DFT results

Compound & Symmetry & Case & Theory & Remark & Result & observed \\
\hline
ordered Ge$_{0.5}$Sn$_{0.5}$TaC & P3m1, No. 156 & +0.5% (0001) biaxial strain & MACE-MPA-0 (machine-learned potential) & - & E(ε) − E(0) 0.449 meV per atom; avg. in-plane stress (+ = tension) 0.862 GPa & - \\
antimony(III) telluride & - & isolated sheet & rSCAN & - & electron affinity 4.4 eV & - \\
PtPb$_{2}$ & P31m, No. 157 & - & PBE+D3(BJ) & - & average volume per atom 25 Å³ per atom & - \\
Ag3Sb & Pm-3m & - & DFT (PBEsol) & doubtful & mean Fermi speed 10.67 10⁵ m/s & - \\
Pb2FeNbO6 & Pmm2 & spins alternating (001) planes & DFT (PBEsol) & - & largest local spin magnetic moment μ$_{spin}$ 3.443 Bohr magnetons & PbFe0.5Nb0.5O3 (alloy, rhombohedral perovskite, R3): ordered moment 0.8 μB (polycrystal, for Fe, 77 K, neutron diffraction) \\
CsKTeCl$_{6}$ & F$\bar{4}$3m, No. 216 & +3% (111) biaxial strain & DFT (PBE) & - & average volume per atom 34 Å³ per atom & - \\
PtNi$_{2}$Fe$_{3}$ & P3m1, No. 156 & lattice fixed to that of CoNi$_{2}$Fe$_{3}$ & DFT (PBEsol) & doubtful: the cells may differ in a second way, such as a distortion that only some of them made, so their differences needn't come from the stated change & DOS within ~0.2 eV of E$_{F}$ 1.144 states/eV per atom; spin polarization ratio near the Fermi energy -13.43 %; largest local spin magnetic moment μ$_{spin}$ 2.602 Bohr magnetons & - \\
ordered W$_{0.5}$Mo$_{0.5}$S$_{2}$ & - & isolated sheet, in-plane strain: +4%, biaxial & Stillinger-Weber (force field) & - & E(ε) − E(0) 36.50 meV per atom; average in-plane stress σ$_{2D}$ (+ tensile, − compressive) 4.699 N/m & - \\